{"formula": "CdBeGeS₄", "sg": "I4̄, #82", "xc": "LDA", "mh* (harmonic average over directions) [m_0]": 0.427}
{"formula": "MgSr", "sg": "Pmma, #51", "xc": "HSE06", "calculated band-gap energy [eV]": 0.0}